Simulation summary

A vacancy–hydrogen defect pair (Va<sub>N</sub>–H<sub>i</sub>) in wurtzite AlN (space group No. 186) (charge +1, spin 1/2, about C1 symmetry, nucleus: Al with 1 H at 1.76 Å and 3 N at 1.84 to 1.88 Å, 3.37 Å from the atom with the most spin) was studied in HSE06 (remark: this charge is never the stable one), where its quadrupole coupling eQVzz/h of ²⁷Al equals 16.9 MHz, its field-gradient asymmetry η equals 0.33, its net spin on the atom (in its Voronoi cell) equals 0.013 electrons, its net s spin on the atom (in its PAW sphere) equals 0.002 electrons, its net p spin on the atom (in its PAW sphere) equals 0.003 electrons and its net d spin on the atom (in its PAW sphere) equals 0.005 electrons.